PBEsol ΔSCF on r2SCAN+rVV10 geometries gives an O atom (in C5HF6O2; bonded to C, and to 3 Mo of the surface; one of 2 alike) of reacted hexafluoroacetylacetone (enol) (split into C5HF6O2 (on Mo) and H (on O)) on 0.5 ML O(3-fold hollow)/Mo(110)-(2×1) (coverage 0.89 per nm²) (remark: its lab check passed, but had no case like this; other products may be lower) an O 1s core-electron binding energy (CEBE) from EF on a scale anchored to one measured line of 532.30 eV.
ωB97M-V//ωB97X-D3(BJ) predicts that the GaClF₂···Al(CH₃)₂F product complex formed by gas-phase ligand exchange between GaF₃ and Al(CH₃)₂Cl (singlet) (remark: not checked against measurements) has a relative enthalpy at 298 K (vs. separated reactants) of -238.1 kJ mol⁻¹.
optB88-vdW//rev-vdW-DF2 gives SiH* dissociation to H* + Si* over Si-terminated Mo₃Si(110) (remark: the same calculation in rev-vdW-DF2 missed its lab check) an activation energy (Ea) relative to the adsorbed reactant state of 0.35 eV.
ωB97X-D3(BJ) predicts that gaseous IrCl3(OH)⁻ (triplet, anion of: trichloro(hydroxo)iridium) has a ZPE of 0.486 eV, a harmonic wavenumber of the lowest-frequency vibration of 51 1/cm and a highest harmonic frequency ω_max of 3798 1/cm.
r2SCAN+rVV10 predicts that one Br atom on free-standing monolayer h-BN with a divacancy (remark: r2SCAN+rVV10 missed the one such barrier measured; bonds of the sheet break open) has a transition-state energy ETS for penetration (isolated-atom reference) of -2.92 eV, an energy relative to ½ Br2 (at the transition state for passing through) of -1.76 eV and an energy relative to an adatom on the pristine sheet (at the transition state for passing through) of -2.39 eV.
HSE06 + transition-state theory with r2SCAN prefactors predicts that an O vacancy in amorphous In-Ga-Zn oxide (In:Ga:Zn = 1:1:2) (162-atom sample no. 1) (remark: a learned potential made the glass; not checked against measurements; corrected for the glass's own relaxation) has a log₁₀(D / cm² s⁻¹) in charge state +2 at 100 °C of -18.3, a log₁₀(D / cm² s⁻¹) in charge state +2 at 200 °C of -14.9, a log₁₀(D / cm² s⁻¹) in charge state +2 at 300 °C of -12.8 and a log₁₀(D / cm² s⁻¹) in charge state +2 at 400 °C of -11.3.
r2SCAN+rVV10 gives one Pd atom on free-standing monolayer 1H-MoTe2 with one Mo vacancy (at the transition state for passing through) an out-of-plane distance from the center plane of the sheet of 2.10 angstrom, a net Bader charge of Pd of -0.22 e, a local magnetic moment on the Pd atom from Hirshfeld partitioning of 0.01 μ_B, a net magnetic moment (spin) of 2 μ_B, a minimum Pd–Te distance of 2.47 angstrom and a distortion energy of the sheet of 0.97 eV.
ωB97M-V//ωB97X-D3(BJ) gives the gas-phase dissociative ionization e⁻ + HfCp2(OMe) → HfCp2⁺ + OCH3 + 2 e⁻ (remark: not checked against measurements) a thermochemical threshold at 0 K of 10.29 eV.
PBEsol on rescaled r2SCAN geometries gives cleavage on the (211) plane of magnesium monoxide [Fm3̄m, No. 225] (cut between atomic planes 0.86 Å apart, with Mg and O outermost on both sides) (remark: not checked against measurements) a relaxed cleavage energy (sum over both faces, 1×1 cell) of 5.89 J/m^2, an unrelaxed work of separation (both surfaces combined) of 8.20 J/m^2 and a peak cohesive stress in unrelaxed cleavage, approximated by the stress at r2SCAN's peak-stress opening of 45.6 GPa.
r2SCAN+rVV10 predicts that single Cs adatom on free-standing pristine graphene (where it lands, in a periodic sheet of 72 atoms) has an adatom-side work function of 2.07 eV.
r2SCAN+rVV10 gives MeCHO adsorbed on TiN(111), with a full layer of O in the places of the next N, and H on one O in three (coverage 1.08 per nm², intact) (remark: not checked against measurements; an idealized termination) an adsorption energy (negative if bound) of -0.63 eV.
optB88-vdW//rev-vdW-DF2 gives the elementary step AlH(CH₃)₂* + TiF₄* → AlH(CH₃)₂F* + TiF₃* on the Al-terminated (110) surface of γ-TiAl (remark: the same calculation in rev-vdW-DF2 missed its lab check) an E_act vs. separately adsorbed reactants of 0.58 eV.